Ir3B2 (iridium boride) (Imma), -0.5% uniaxial strain along [001]
functional: DFT-LDA
density of states within about 0.2 eV of the Fermi level: 0.361 states/eV per atom